Simulation summary

* aqueous-phase cleavage of the SiH2-Si backbond by HF on an edge of the H-capped Si10 cage model of Si(100), extra explicit waters: 3, etchant: 1 M, mechanism: associative: ωB97M-V/SMD//B3LYP-D4 (remark: this method missed its lab check) electronic energy of the reactant complex relative to the separated reactants -20.4 kJ/mol, electronic energy of the first transition state relative to the separated reactants (Si-F forms and 2 H transfers) 23.9 kJ/mol, electronic energy of the first intermediate relative to the separated reactants (adduct) 24.4 kJ/mol, electronic energy of the second intermediate relative to the separated reactants (with the bond broken and a new group on the center) 38.7 kJ/mol, electronic energy of the third transition state relative to the separated reactants (H transfer) 51.8 kJ/mol, electronic energy of the product complex relative to the separated reactants -76.7 kJ/mol
* the aqueous cleavage of the Ge-O bond of Ge(OH)3-OGe(OH)3 (a cluster model of GeO2) by OH⁻, 2 further explicit waters, etchant at 1 mol/L, associative path: ωB97M-V/SMD//B3LYP-D4 (remark: this method missed its lab check) electronic energy of the reactant complex relative to the separated reactants -110.6 kJ/mol, electronic energy of the first transition state relative to the separated reactants (Ge-O forms and H transfer) -93.4 kJ/mol, electronic energy of the intermediate relative to the separated reactants (adduct) -128.7 kJ/mol, electronic energy of the second transition state relative to the separated reactants (Ge-O breaks) -91.0 kJ/mol, electronic energy of the product complex relative to the separated reactants -110.4 kJ/mol
* splitting of the Ti–N bond of TiF3-NHTi(OH)3 (a molecular model of the oxidised surface of titanium nitride) on reaction with H3PO4 in water, 3 additional explicit H₂O, etchant at 1 mol L⁻¹, path starting with binding of the new group at the metal center: ωB97M-V/SMD//B3LYP-D4 (remark: this method missed its lab check; includes the metal's uptake of water; the metal may hold too few waters; forms with a further bridge, which can be much lower, were left out) electronic energy of the reactant complex relative to the separated reactants -186.6 kJ/mol, electronic energy of the first transition state relative to the separated reactants (Ti-O forms) -158.6 kJ/mol, electronic energy of the intermediate relative to the separated reactants (with the bond whole and a new group other than water on the metal) -211.3 kJ/mol, electronic energy of the product complex relative to the separated reactants -267.5 kJ/mol
* aqueous-phase scission of the indium–oxygen bond in In(OH)F(H2O)-OIn(OH)2(H2O) (a molecular model for In2O3) by H2O2 (whose oxygen–oxygen bond stays intact), 3 additional explicit H₂O, etchant at 1 mol L⁻¹, path starting with binding of the new group at the metal center: ωB97M-V/SMD//B3LYP-D4 (remark: this method missed its lab check; includes the metal's uptake of water; the metal may hold too few waters; forms with a further bridge, which can be much lower, were left out) electronic energy of the reactant complex relative to the separated reactants -132.4 kJ/mol, electronic energy of the first transition state relative to the separated reactants (In-O forms) -110.7 kJ/mol, electronic energy of the intermediate relative to the separated reactants (with the bond whole and a new group other than water on the metal) -127.1 kJ/mol, electronic energy of the second transition state relative to the separated reactants (In-O breaks) -84.3 kJ/mol, electronic energy of the product complex relative to the separated reactants -101.4 kJ/mol
* Si-Si bond cleavage in Si(SiH3)(OH)2-SiH3 (a cluster model of silicon) by HF2⁻ in aqueous solution, extra explicit waters: 4, etchant: 1 M, mechanism: associative: ωB97M-V/SMD//B3LYP-D4 (remark: this method missed its lab check) electronic energy of the reactant complex relative to the separated reactants -49.4 kJ/mol, electronic energy of the first transition state relative to the separated reactants (Si-F forms and H transfer) -11.9 kJ/mol, electronic energy of the first intermediate relative to the separated reactants (adduct) -43.4 kJ/mol, electronic energy of the second transition state relative to the separated reactants (2 H transfers) -14.6 kJ/mol, electronic energy of the second intermediate relative to the separated reactants (adduct) -29.0 kJ/mol, electronic energy of the third transition state relative to the separated reactants (Si-Si breaks) -11.7 kJ/mol
* Ge-Si hydrolysis step in acidic wet etching of SiGe (modeled by the Ge(SiH3)2(OH)-SiH3 cluster) with aqueous H3O⁺, explicit solvation by 3 extra waters, 1 molar etchant, direct channel, not via an adduct: ωB97M-V/SMD//B3LYP-D4 (remark: this method missed its lab check; probably too high, as the hydronium must stay beside the bond) electronic energy of the reactant complex relative to the separated reactants -44.5 kJ/mol, electronic energy of the transition state relative to the separated reactants (Ge-O forms, Ge-Si breaks and H transfer) 132.0 kJ/mol, electronic energy of the product complex relative to the separated reactants -45.2 kJ/mol
* the aqueous cleavage of the Zr-O bond of Zr(OH)3-OZr(OH)3 (a cluster model of ZrO2) by HO2⁻ (keeping its O-O bond), 3 further explicit waters, etchant at 1 mol/L, a path on which the metal first binds the new group: ωB97M-V/SMD//B3LYP-D4 (remark: this method missed its lab check; includes the metal's uptake of water; the metal may hold too few waters; forms with a further bridge, which can be much lower, were left out) electronic energy of the reactant complex relative to the separated reactants -174.8 kJ/mol, electronic energy of the first transition state relative to the separated reactants (Zr-O forms) -163.7 kJ/mol, electronic energy of the first intermediate relative to the separated reactants (with the bond whole and a new group other than water on the metal) -187.3 kJ/mol, electronic energy of the second transition state relative to the separated reactants (H transfer) -184.1 kJ/mol, electronic energy of the second intermediate relative to the separated reactants (with the bond whole and a new group other than water on the metal) -199.6 kJ/mol, electronic energy of the third transition state relative to the separated reactants (H transfer) -180.6 kJ/mol
* HCl-induced splitting of Sn(OH)-OSnOH (SnO model cluster) at its Sn–O bond under aqueous conditions, extra explicit H2O: 3, etchant: 1 mol/L, preassociated, pathway: metal binds incoming ligand first: ωB97M-V/SMD//B3LYP-D4 (remark: this method missed its lab check; includes the metal's uptake of water; the metal may hold too few waters; forms with a further bridge, which can be much lower, were left out) electronic energy of the reactant complex relative to the separated reactants -182.8 kJ/mol, electronic energy of the first transition state relative to the separated reactants (Sn-Cl forms, Sn-O breaks and H transfer) -162.0 kJ/mol, electronic energy of the intermediate relative to the separated reactants (with the bond whole and a new group other than water on the metal) -190.2 kJ/mol, electronic energy of the product complex relative to the separated reactants -170.6 kJ/mol
* Ge-H bond of GeH3-H broken by aqueous OH⁻ in the presence of N(CH3)4⁺, 1 M pre-complexed etchant, +3 explicit H2O, associative route: ωB97M-V/SMD//B3LYP-D4 (remark: this method missed its lab check) electronic energy of the reactant complex relative to the separated reactants -17.9 kJ/mol, electronic energy of the first intermediate relative to the separated reactants (adduct) 55.5 kJ/mol, electronic energy of the second intermediate relative to the separated reactants (with the bond broken and a new group on the center) 55.9 kJ/mol, electronic energy of the product complex relative to the separated reactants -7.8 kJ/mol
* the aqueous cleavage of the Al-O bond of Al(OH)2(H2O)-OAl(OH)2(H2O) (a cluster model of Al2O3) by H2SO4, 3 further explicit waters, etchant at 1 mol/L, its parts already together, a path on which the metal first binds the new group: ωB97M-V/SMD//B3LYP-D4 (remark: this method missed its lab check; includes the metal's uptake of water; the metal may hold too few waters; forms with a further bridge, which can be much lower, were left out) electronic energy of the reactant complex relative to the separated reactants -175.3 kJ/mol, electronic energy of the first transition state relative to the separated reactants (Al-O forms and H transfer) -158.9 kJ/mol, electronic energy of the product complex relative to the separated reactants -178.8 kJ/mol
* aqueous cleavage of the Si-O bond of Si(OH)3-OB(OH)3⁻ (a cluster model of borosilicate glass) by HF with HCl, 1 M pre-complexed etchant, +3 explicit H2O, associative route: ωB97M-V/SMD//B3LYP-D4 (remark: this method missed its lab check) electronic energy of the reactant complex relative to the separated reactants -100.2 kJ/mol, electronic energy of the first transition state relative to the separated reactants (Si-F forms) -68.1 kJ/mol, electronic energy of the first intermediate relative to the separated reactants (adduct) -92.9 kJ/mol, electronic energy of the second transition state relative to the separated reactants (H transfer) -92.9 kJ/mol, electronic energy of the second intermediate relative to the separated reactants (adduct) -105.1 kJ/mol, electronic energy of the third transition state relative to the separated reactants (H transfer) -72.1 kJ/mol
* HF attack on the Ge–H bond of GeH3-H in aqueous solution, with H3O⁺ present, microsolvated by 3 additional H2O, c(preassociated etchant) = 1 mol/L, direct path without an adduct: ωB97M-V/SMD//B3LYP-D4 (remark: this method missed its lab check) electronic energy of the reactant complex relative to the separated reactants -14.4 kJ/mol, electronic energy of the transition state relative to the separated reactants (Ge-F forms, Ge-H breaks and 3 H transfers) 91.3 kJ/mol, electronic energy of the product complex relative to the separated reactants -21.9 kJ/mol
* aqueous cleavage of the Si-O bond of Si(OH)2-O in the ring Si(OH)2O(SiH2O)4 (a cluster model of SiO2) by two HF, 1 M pre-complexed etchant, +3 explicit H2O, associative route: ωB97M-V/SMD//B3LYP-D4 (remark: this method missed its lab check) electronic energy of the reactant complex relative to the separated reactants -39.6 kJ/mol, electronic energy of the first transition state relative to the separated reactants (Si-F forms and 2 H transfers) -18.7 kJ/mol, electronic energy of the first intermediate relative to the separated reactants (adduct) -36.0 kJ/mol, electronic energy of the second transition state relative to the separated reactants (H transfer) -30.0 kJ/mol, electronic energy of the second intermediate relative to the separated reactants (adduct) -32.1 kJ/mol, electronic energy of the product complex relative to the separated reactants -56.7 kJ/mol
* silicon–silicon bond cleavage of Si(OH)3–SiH2CH3 by HF2⁻ in water, modelling carbon-doped silicon, extra explicit waters: 3, etchant: 1 M, mechanism: associative: ωB97M-V/SMD//B3LYP-D4 (remark: this method missed its lab check) electronic energy of the reactant complex relative to the separated reactants -55.2 kJ/mol, electronic energy of the first transition state relative to the separated reactants (Si-F forms and H transfer) -10.4 kJ/mol, electronic energy of the intermediate relative to the separated reactants (adduct) -40.7 kJ/mol, electronic energy of the second transition state relative to the separated reactants (Si-Si breaks and H transfer) 19.1 kJ/mol, electronic energy of the product complex relative to the separated reactants -176.5 kJ/mol